r2SCAN predicts that In at the Σ5 (310)[001] symmetric tilt grain boundary in fcc Rh (substituting on the most open Rh site, one solute atom per 0.91 nm²) (remark: this method missed its lab check) has a segregation energy from a substitutional site in bulk Rh (negative if bound) of -0.69 eV.